Computed values

When the gas-phase dissociative electron attachment e⁻ + Hf(OMe)4(PMe3) → Hf(OMe)3(PMe3)⁻ (as loosely held pieces) + OCH3 is calculated with r2SCAN-D4//ωB97X-D3(BJ) (remark: not checked against measurements), the thermochemical threshold energy at 0 K is 4.83 eV. We ran r2SCAN-D4//ωB97X-D3(BJ) on the gas-phase dissociative electron attachment e⁻ + Hf(NiPr2)(OMe)3 → Hf(NiPr2)(OMe)2 + OCH3⁻ (remark: not checked against measurements) and found that its thermochemical threshold energy at 0 K is 3.51 eV. We ran r2SCAN-D4//ωB97X-D3(BJ) on the gas-phase dissociative ionization e⁻ + BH(iPr)2 → BH(iPr) + iPr⁺ + 2 e⁻ (remark: not checked against measurements) and found that its thermochemical threshold energy at 0 K is 11.19 eV. We ran r2SCAN-D4//ωB97X-D3(BJ) on the gas-phase ion-pair formation e⁻ + V(NtBu)Br3 → V(NtBu)Br2⁺ + Br⁻ + e⁻ (remark: not checked against measurements) and found that its thermochemical threshold energy at 0 K is 7.97 eV. When the gas-phase ion-pair formation e⁻ + AsMe2(OiPr) → AsMe2⁻ + OiPr⁺ (rearranged) + e⁻ is calculated with r2SCAN-D4//ωB97X-D3(BJ) (remark: not checked against measurements), the thermochemical threshold energy at 0 K is 8.03 eV. When the gas-phase dissociative ionization e⁻ + AsCl2(OiPr) → AsCl(OiPr)⁺ + Cl + 2 e⁻ is calculated with ωB97M-V//ωB97X-D3(BJ) (remark: not checked against measurements), the thermochemical threshold energy at 0 K is 10.90 eV. We ran ωB97M-V//ωB97X-D3(BJ) on the gas-phase dissociative ionization e⁻ + Se(OH)(OtBu) → Se(OH) + OtBu⁺ (rearranged) + 2 e⁻ (remark: not checked against measurements) and found that its thermochemical threshold energy at 0 K is 8.30 eV. When the DEA reaction e⁻ + Ta(C2H3)F4 → C2H3⁻ + TaF4 for the isolated molecule is calculated with CCSD(T)//ωB97X-D3(BJ) (remark: not checked against measurements), the thermochemical threshold energy at 0 K is 2.72 eV. When the gas-phase dissociative ionization e⁻ + MnCp(CO)2(NCMe) → Mn(CO)2(NCMe)⁺ (rearranged) + Cp + 2 e⁻ (NCMe: acetonitrile) is calculated with r2SCAN-D4//ωB97X-D3(BJ) (remark: not checked against measurements; the double hybrid and the other functionals disagree), the thermochemical threshold energy at 0 K is 10.05 eV. When the gas-phase dissociative electron attachment e⁻ + TiCl3(Me-amd) → TiCl2(Me-amd)⁻ + Cl (Me-amd: N,N'-dimethylacetamidinato) is calculated with ωB97M-V//ωB97X-D3(BJ) (remark: not checked against measurements; far from the other functionals), the thermochemical threshold energy at 0 K is 2.31 eV. When the gas-phase dissociative electron attachment e⁻ + SiCpF3 → SiCpF2 + F⁻ is calculated with CCSD(T)//ωB97X-D3(BJ) (remark: not checked against measurements), the thermochemical threshold energy at 0 K is 3.69 eV. When the gas-phase ion-pair formation e⁻ + Mg(EtCp)(NH2) → Mg(NH2)⁺ + EtCp⁻ + e⁻ is calculated with PBE0-D3(BJ)//ωB97X-D3(BJ) (remark: not checked against measurements), the thermochemical threshold energy at 0 K is 8.95 eV. When the gas-phase ion-pair formation e⁻ + MgCp(vinyl) → Mg(vinyl)⁺ + Cp⁻ + e⁻ is calculated with CCSD(T)//ωB97X-D3(BJ) (remark: not checked against measurements), the thermochemical threshold energy at 0 K is 8.61 eV. When the gas-phase dissociative ionization e⁻ + SnF(hmds) → Sn(hmds) + F⁺ + 2 e⁻ (hmds: bis(trimethylsilyl)amido) is calculated with PBE0-D3(BJ)//ωB97X-D3(BJ) (remark: not checked against measurements), the thermochemical threshold energy at 0 K is 22.54 eV. When the gas-phase dissociative electron attachment e⁻ + Co(iPr-amd)2 → Co(iPr-amd)⁻ + iPr-amd (iPr-amd: N,N'-diisopropylacetamidinato) is calculated with r2SCAN-D4//ωB97X-D3(BJ) (remark: not checked against measurements; a ground state's spin is unsure), the thermochemical threshold energy at 0 K is 3.48 eV. We ran CCSD(T)//ωB97X-D3(BJ) on the gas-phase DEA reaction TaCl4(OH) + e⁻ → TaCl3(OH) + Cl⁻ (remark: not checked against measurements) and found that its thermochemical threshold energy at 0 K is 0.29 eV. We ran r2SCAN-D4//ωB97X-D3(BJ) on the gas-phase ion-pair formation e⁻ + SbCl2(OtBu) → SbCl(OtBu)⁺ + Cl⁻ + e⁻ (remark: not checked against measurements) and found that its thermochemical threshold energy at 0 K is 7.28 eV. When the gas-phase dissociative ionization e⁻ + BMe3(PMe3) → BMe2(PMe3)⁺ + CH3 + 2 e⁻ is calculated with r2SCAN-D4//ωB97X-D3(BJ) (remark: not checked against measurements), the thermochemical threshold energy at 0 K is 8.14 eV. When the gas-phase dissociative electron attachment e⁻ + P(NH2)(OtBu)2 → P(NH2)(OtBu) + OtBu⁻ is calculated with ωB97M-V//ωB97X-D3(BJ) (remark: not checked against measurements), the thermochemical threshold energy at 0 K is 2.14 eV. When the gas-phase DEA reaction PCl2(NiPr2) + e⁻ → PCl(NiPr2)⁻ + Cl is calculated with ωB97M-V//ωB97X-D3(BJ) (remark: not checked against measurements), the thermochemical threshold energy at 0 K is 2.24 eV. When gas-phase electron-impact dissociative ionization of Co(CO)(NO)·py to Co(CO)(NO)⁺ + neutral pyridine, with 2 electrons outgoing (py: pyridine) is calculated with B2GP-PLYP-D3(BJ)//ωB97X-D3(BJ) (remark: not checked against measurements), the thermochemical threshold energy at 0 K is 7.99 eV. When the gas-phase ion-pair formation e⁻ + BMe2(OPh) → BMe(OPh)⁺ + CH3⁻ + e⁻ is calculated with r2SCAN-D4//ωB97X-D3(BJ) (remark: not checked against measurements), the thermochemical threshold energy at 0 K is 10.07 eV. We ran ωB97M-V//ωB97X-D3(BJ) on the gas-phase dissociative ionization e⁻ + Zr(NMe2)3(OSiH3) → Zr(NMe2)2(OSiH3)⁺ + NMe2 + 2 e⁻ (remark: not checked against measurements) and found that its thermochemical threshold energy at 0 K is 9.38 eV. We ran B2GP-PLYP-D3(BJ)//ωB97X-D3(BJ) on the gas-phase dissociative ionization e⁻ + ZrH(iPr)3 → Zr(iPr)3⁺ (rearranged) + H + 2 e⁻ (remark: not checked against measurements) and found that its thermochemical threshold energy at 0 K is 7.95 eV.